DFT results

* amorphous silicon oxycarbide with 9% C and no H (modelled as Si42C10O64), reaction Si-O + CH3OH → Si-OCH3 + H-O of one molecule with one Si-O bond, at one 1.63 Å bond picked as typical, with the attacked Si bonded to 4 O, and the leaving O to 2 Si at an angle of 134° to the bond: PBE0-D3(BJ) on r2SCAN+rVV10 geometries (remark: the glass is a bond-switching model) calculated gap of the cell at Γ (before the molecule comes) 7.16 eV, calculated gap of the cell at Γ (with the molecule beside it, before it reacts) 6.58 eV, calculated gap of the cell at Γ (at the transition state) 7.20 eV, calculated gap of the cell at Γ (in the product) 6.86 eV
* amorphous SiO_x (x = 1.5) in a supercell of composition Si44O66, reaction Si-Si + HCl → Si-Cl + H-Si of one molecule with one Si-Si bond, at one 2.38 Å bond selected for low transition-state energy, attacked Si coordinated by 3 O and 1 Si, leaving Si by 2 O and 2 Si, its other bonds at 108°, 108° and 115° to the breaking bond: PBE0-D3(BJ) on r2SCAN+rVV10 geometries (remark: the glass is a bond-switching model) calculated gap of the cell at Γ (before the molecule comes) 4.65 eV, calculated gap of the cell at Γ (with the molecule beside it, before it reacts) 4.64 eV, calculated gap of the cell at Γ (in the product) 4.62 eV